Simulation summary

| Compound | Symmetry | Method | Result |
|---|---|---|---|
| PbK6Br8 | R-3, No. 148 | r2SCAN+rVV10 | barycentre of the filled part of the Br 4p band referenced to the valence band edge Ev -1.01 eV |
| Fe3CaN3 | P2_1/m, No. 11 | r²SCAN | B0 103 GPa |
| W4Sc2Ge3C3 | C2/c, No. 15 | r²SCAN | W–C nearest-neighbor distance 2.09 Å; Sc–C nearest-neighbor distance 2.28 Å; W–Ge nearest-neighbor distance 2.71 Å |
| AlPSeS3 | P1 | r²SCAN | G 17.2 GPa; E 42.1 GPa; Poisson's ratio (μ) 0.23; crystal density 2.71 g/cm^3; B 24.5 GPa; universal elastic anisotropy index 2.2 |